DFT results

Q: What does DFT-r2SCAN give for tetragonal Sn4CGe3 [P-4m2] (remark: without LO-TO splitting)?
A: The highest phonon wavenumber at q = 0 (without LO–TO splitting) is 430 cm-1.

Task: estimate the DFT-r2SCAN result for monoclinic Fr6H2BrCl3 [Cm].
Answer: V/N 43 Å³ per atom

Q: What does DFT-PBEsol give for Ca2AuGa3 [Cm] (remark: without LO-TO splitting)?
A: The highest phonon wavenumber at q = 0 (without LO–TO splitting) is 213 cm-1.

Task: estimate the PET-MAD-S 1.6 (machine-learned potential) result for tialite (Al2TiO5) (biaxial ε∥ = -0.75%, (100) plane).
Answer: E_strain 1.133 meV/atom and average of the two in-plane principal stresses (tension taken as positive) -2.421 GPa